DFT results

r2SCAN with independent particles and HSE06's gap, where absorption reaches 1 per μm run on Ca3Ga2O6 [P21], gap: HSE06, wavelength: 205, thickness: 500 (remark: by direct transitions alone, 0.25 eV above the indirect gap) finished: photon energy at which absorption reaches 1 per μm = 4.90 eV
HSE06 with spin-orbit coupling where it matters, over all directions run on Zn2GaO2N [P63mc] finished: mean electron mass = 0.24 m_e
HSE06 hybrid DFT run on Ba2PbCeO6 [R-3] finished: calculated band gap = 3.7 eV
r2SCAN meta-GGA run on EuGd2Te4 [P2/m] (remark: the magnetic order is undecided) finished: largest atomic moment = 7.04 μB, magnetisation = 0.95 T, lead of parallel spins over the best other order = 0.0 meV per magnetic atom
r2SCAN meta-GGA run on MgTaRh2 [I4/mmm] finished: net moment = 0.0 μB/atom
r2SCAN meta-GGA run on orthorhombic beryllium silicon nitride finished: lattice thermal conductivity in its best direction at 300 K by the Boltzmann equation in r2SCAN = 146.84 W/(m K)
vdW-DF3-opt2 run on CdI2-type silicon(IV) sulfide [P-3m1] finished: energy of formation = -0.6 eV/atom; vs lab value: SiS2 (Ibam): formation enthalpy -250.6 kJ/mol (298 K)
r2SCAN meta-GGA run on Sr4NiZn3 [Pmm2] finished: ratio of the second-greatest to the greatest of the three principal plasma energies = 0.75, share of sunlight that a flat surface absorbs = 34 %, transmittance of daylight through a film 200 nm thick = 0.00 %, plasmonic quality −ε1/ε2 at 555 nm = 0.85, reflectance at 555 nm = 61 %, contrast of the reflectance between polarisations at 555 nm = 21 points
r2SCAN+rVV10 run on Cu2CdSnTe2Se2 [C2], (100) surface (remark: may be polar) finished: surface energy = 0.8 J/m2
r2SCAN meta-GGA run on Sr3CaO4 [Imm2] finished: shear modulus = 27 GPa, Young's modulus = 73 GPa
r2SCAN meta-GGA run on Ca3YPd4 [P4/mmm] finished: calculated band gap = 0.0 eV
r2SCAN meta-GGA run on MgGaON [Pca21] finished: net moment = 0.0 μB/atom
HSE06 hybrid DFT run on TmAgTe2 [P-3m1] (remark: 4f levels left out) finished: calculated least direct gap = 1.89 eV
r2SCAN meta-GGA run on YAlSe3 [Pm] finished: lattice thermal conductivity in its best direction at 300 K by the Boltzmann equation in r2SCAN = 3.02 W/(m K)
r2SCAN meta-GGA run on InSn3 [I4/mmm] finished: volume = 27 Å³/atom
r2SCAN meta-GGA run on Hf5Sn3C [P63/mcm] finished: bulk modulus = 130 GPa
r2SCAN meta-GGA run on Ti3CAs [Cmcm] finished: volume = 14 Å³/atom
r2SCAN+U run on triclinic cupric tungstate [P-1] finished: lowest optical vibration = 94 cm⁻¹
r2SCAN meta-GGA run on Na2NdP5O15 [Cc] finished: volume = 13 Å³/atom
Boltzmann equation in r2SCAN+U run on Ca2CuO3 [Immm] finished: share of the lattice thermal conductivity that is tunnelling between modes at 300 K by the Boltzmann equation in r2SCAN+U = 3.74 %, mean width of the phonons, as a share of their frequency, at 300 K by the Boltzmann equation in r2SCAN+U = 2.09 %
DFT (PBEsol) run on CaCu2Al3 [P6/mmm] finished: resistivity at 300 K of a square wire 8 nm wide = 18.9 μΩ cm
r2SCAN meta-GGA run on LiGaGeO4 [Imma], (110)-oriented surface (remark: may be polar) finished: surface energy = 1.4 J/m2
r2SCAN+rVV10 run on CuPt-ordered GaAlAs2 [R3m], (11-20) surface finished: ionization energy = 5.4 eV
r2SCAN+U run on RbCrUO6 [P21/c] (remark: without scattering by spins) finished: lattice thermal conductivity along a at 300 K by the Boltzmann equation in r2SCAN+U = 0.41 W/(m K), lattice thermal conductivity along b at 300 K by the Boltzmann equation in r2SCAN+U = 0.93 W/(m K), lattice thermal conductivity along c at 300 K by the Boltzmann equation in r2SCAN+U = 0.93 W/(m K), lattice thermal conductivity in its best direction at 300 K by the Boltzmann equation in r2SCAN+U = 0.93 W/(m K), mean lattice thermal conductivity with one isotope of each element at 300 K by the Boltzmann equation in r2SCAN+U = 0.75 W/(m K)